Calculated properties

PdTaY2S6 (P2_1/m, #11)
functional: r2SCAN+rVV10
density: 5.93 g/cm³
formation energy with respect to competing phases: 180 meV/atom
crystal binding energy relative to isolated atoms: 5.49 eV/atom
total DOS at the Fermi energy: 0.29 per eV per atom

CoNiPd4Si3 (Amm2)
functional: DFT-r2SCAN
density: 8.68 g/cm³
formation energy with respect to competing phases: 91 meV/atom
crystal binding energy relative to isolated atoms: 4.94 eV/atom
total DOS at the Fermi energy: 0.41 per eV per atom

FeSbO4 (Cmmm, #65)
functional: r2SCAN+U+rVV10
density: 6.06 g/cm³
measured: FeSbO4 (rutile, P42/mnm): density 6 g/cm³ (powder)

Cu3Sn (Pmma)
functional: DFT-PBEsol
density: 9.02 g/cm³
formation energy with respect to competing phases: 93 meV/atom
total DOS at the Fermi energy: 0.26 per eV per atom
measured: Cu3Sn (phase not stated): density 8.9 g/cm³ (298 K)